| Formula | System | Theory | Remark | Reaction threshold energy from thermochemistry at 0 K [eV] |
|---|---|---|---|---|
| gas-phase dissociative electron attachment e⁻ + Bi(OMe)2 → Bi(OMe)⁻ + OCH3 | - | ωB97M-V//ωB97X-D3(BJ) | not checked against measurements | 0.85 |
| the gas-phase dissociative electron attachment e⁻ + CH2=CMeCOOMe → CH3OC(O)CCH2⁻ + CH3 | parent molecule: methyl methacrylate | B2GP-PLYP-D3(BJ)//ωB97X-D3(BJ) | not checked against measurements | 2.60 |
| gas-phase ion-pair formation e⁻ + Ru(NMe2) → Ru⁺ + NMe2⁻ + e⁻ | - | B2GP-PLYP-D3(BJ)//ωB97X-D3(BJ) | not checked against measurements; an atom's spin-orbit lowering may be too small | 8.99 |
| gas-phase dissociative ionization e⁻ + Sn(NHMe)(NEtMe) → Sn(NEtMe)⁺ + NHMe + 2 e⁻ | - | ωB97M-V//ωB97X-D3(BJ) | not checked against measurements | 8.99 |
| process PHCl2(g) + e⁻ → PCl2(g) + H⁺(g) + 2e⁻ | - | PBE0-D3(BJ)//ωB97X-D3(BJ) | not checked against measurements | 16.54 |
| gas-phase dissociative electron attachment e⁻ + SiHMeCl → SiHMe + Cl⁻ | - | ωB97M-V//ωB97X-D3(BJ) | not checked against measurements | 0.08 |
| the gas-phase ion-pair formation e⁻ + CuH(vtms) → CuH⁻ + SiMe3(vinyl)⁺ + e⁻ | vtms: vinyltrimethylsilane | r2SCAN-D4//ωB97X-D3(BJ) | not checked against measurements | 9.73 |
| gas-phase dissociative ionization e⁻ + C2F5CH=CH2 → CF3CF2CHCH⁺ (rearranged) + H + 2 e⁻ | parent molecule: 3,3,4,4,4-pentafluoro-1-butene | PBE0-D3(BJ)//ωB97X-D3(BJ) | - | 13.04 |
| gas-phase electron-impact dissociative ionization e + SnH2F2 → SnH2F⁺ + F + 2e | - | r2SCAN-D4//ωB97X-D3(BJ) | not checked against measurements | 13.16 |
| process CH3(g) + e⁻ → CH2(g) + H⁺(g) + 2e⁻ | - | CCSD(T)//ωB97X-D3(BJ) | not checked against measurements | 18.30 |
| gas-phase dissociative ionization e⁻ + Al(vinyl)Cl → AlCl + C2H3⁺ + 2 e⁻ | - | PBE0-D3(BJ)//ωB97X-D3(BJ) | not checked against measurements | 10.58 |
| gas-phase ion-pair formation e⁻ + SeH(vinyl) → SeH⁻ + C2H3⁺ + e⁻ | - | CCSD(T)//ωB97X-D3(BJ) | not checked against measurements | 9.57 |
| fragmentation of the vapor-phase tetrahydrofuran complex AlCl3(C4H8O) on electron capture into Cl⁻ and AlCl2(C4H8O) | thf: tetrahydrofuran | ωB97M-V//ωB97X-D3(BJ) | not checked against measurements | 1.91 |
| the gas-phase dissociative ionization e⁻ + Mo(O2CH)2 → Mo(O2CH) + O2CH⁺ (rearranged) + 2 e⁻ | - | r2SCAN-D4//ωB97X-D3(BJ) | not checked against measurements | 12.91 |
| gas-phase dissociative electron attachment e⁻ + c-C4F8O → C4F7O⁻ (SMILES F[C]1OC(F)(F)C(F)(F)C1(F)F) + F | parent molecule: octafluorotetrahydrofuran | B2GP-PLYP-D3(BJ)//ωB97X-D3(BJ) | not checked against measurements | 2.85 |
| gas-phase ion-pair formation e⁻ + Mo(OEt) → Mo⁺ + OEt⁻ + e⁻ | - | PBE0-D3(BJ)//ωB97X-D3(BJ) | not checked against measurements | 8.59 |
| OH⁻ formation from gaseous ZrCl2(OH)2 by electron-induced ion-pair dissociation, leaving ZrCl2(OH)⁺ | - | r2SCAN-D4//ωB97X-D3(BJ) | not checked against measurements | 11.00 |
| electron-impact ion-pair formation from gas-phase TaF5(OH2) giving TaF4(OH2)⁺ and F⁻ | - | B2GP-PLYP-D3(BJ)//ωB97X-D3(BJ) | not checked against measurements | 9.49 |
| the gas-phase ion-pair formation e⁻ + MeCHO → HCO⁺ + CH3⁻ + e⁻ | parent molecule: acetaldehyde | B2GP-PLYP-D3(BJ)//ωB97X-D3(BJ) | not checked against measurements | 11.71 |
| electron-attachment-induced cleavage of vapor-phase SiFCl2I into neutral SiFClI and the atomic chlorine anion | - | ωB97M-V//ωB97X-D3(BJ) | not checked against measurements | 1.14 |
| process ZrH2(g) + e⁻ → ZrH(g) + H⁺(g) + 2e⁻ | - | PBE0-D3(BJ)//ωB97X-D3(BJ) | not checked against measurements; a ground state's spin is unsure | 16.50 |
| process GaCl2(OCH2CF3)(g) + e⁻ → GaCl(OCH2CF3)(g) + Cl⁺(g) + 2e⁻ | - | ωB97M-V//ωB97X-D3(BJ) | not checked against measurements | 17.20 |
| gas-phase dissociative electron attachment e⁻ + W(NtBu)(NMe2)2 → W(NtBu)(NMe2) + NMe2⁻ | - | ωB97M-V//ωB97X-D3(BJ) | not checked against measurements; a ground state's spin is unsure | 3.63 |
| process RhFCl2(g) + e⁻ → RhFCl(g) + Cl⁺(g) + 2e⁻ | - | ωB97M-V//ωB97X-D3(BJ) | not checked against measurements | 14.86 |
| electron-impact ion-pair formation from gas-phase SiHCl2Br giving SiHCl2⁺ and Br⁻ | - | CCSD(T)//ωB97X-D3(BJ) | not checked against measurements | 8.47 |
| gas-phase electron-impact dissociative ionization e + HO2 → O2⁺ + H + 2e | parent molecule: hydroperoxyl radical | ωB97M-V//ωB97X-D3(BJ) | not checked against measurements | 14.29 |
| gas-phase dissociative ionization e⁻ + Hf(NH2)2(NMe2)2 → Hf(NH2)(NMe2)2 + NH2⁺ + 2 e⁻ | - | ωB97M-V//ωB97X-D3(BJ) | not checked against measurements | 15.75 |
| the gas-phase dissociative electron attachment e⁻ + VH4 → VH3⁻ + H | - | PBE0-D3(BJ)//ωB97X-D3(BJ) | not checked against measurements | 0.06 |
| gas-phase ion-pair formation e⁻ + WF5(NHMe) → WF5⁻ + NHMe⁺ (rearranged) + e⁻ | - | r2SCAN-D4//ωB97X-D3(BJ) | not checked against measurements | 7.50 |
| the gas-phase ion-pair formation e⁻ + RuO2F → RuO2⁺ + F⁻ + e⁻ | - | r2SCAN-D4//ωB97X-D3(BJ) | not checked against measurements | 10.96 |
| the gas-phase dissociative electron attachment e⁻ + Ti(GeH3)Cl3 → TiCl3⁻ + GeH3 | - | B2GP-PLYP-D3(BJ)//ωB97X-D3(BJ) | not checked against measurements | -0.12 |
| gas-phase dissociative ionization e⁻ + TiCl(OMe)2 → Ti(OMe)2 + Cl⁺ + 2 e⁻ | - | ωB97M-V//ωB97X-D3(BJ) | not checked against measurements | 17.88 |